* Cd3ZnS3Te (Cm, no. 8), (010) face, 4.1 Å thick layer: GGA-PBEsol surface energy σ 0.25 J m⁻²
* Ba2SrZn (P4mm), (110) surface, 8.5 Å film: GGA-PBEsol surface energy σ 0.42 J m⁻²
* Ca2LaAg2Ge2 (R-3m, no. 166), (11-20) face, 11.4 Å thick layer: GGA-PBEsol surface energy σ 1.00 J m⁻²
* Zr2Ti2CN3 (R3m, no. 160), (11-20) face, 4.7 Å thick layer: r²SCAN (remark: doubtful: it includes the strain energy of another functional's geometry) surface energy σ 3.08 J m⁻²
* Sc3Pd2 (P4/mbm), (100) surface, 3.6 Å film: BLYP (remark: doubtful: it includes the strain energy of another functional's geometry) surface energy σ 1.27 J m⁻²
* Y2TeSe (P4mm, no. 99), (110) face, 5.8 Å thick layer: vdW-DF3-opt1 (remark: doubtful: it includes the strain energy of another functional's geometry) surface energy σ 0.48 J m⁻²
* MnP-type ZrTe (Pnma), (110) surface, 10.0 Å film: GGA-PBEsol surface energy σ 1.32 J m⁻²
* dipotassium nickel tetrafluoride (I4/mmm, no. 139), (001) face, 13.0 Å thick layer: r²SCAN (remark: not the ground state) surface energy σ 0.22 J m⁻²
* CaZnP (C2/m, no. 12), (110) face, 11.2 Å thick layer: r²SCAN surface energy σ 1.15 J m⁻²
* Pd2AuTe6 (P-31m, no. 162), (11-20) face, 14.2 Å thick layer: r²SCAN surface energy σ 0.26 J m⁻²
* CaRuGa2 (Pnma, no. 62), (010) face, 10.2 Å thick layer: HISS (remark: doubtful: it includes the strain energy of another functional's geometry) surface energy σ 1.16 J m⁻²
* YScFe2CGe2 (Cm, no. 8), (010) face, 7.7 Å thick layer: HSE (remark: doubtful: it includes the strain energy of another functional's geometry) surface energy σ 1.38 J m⁻²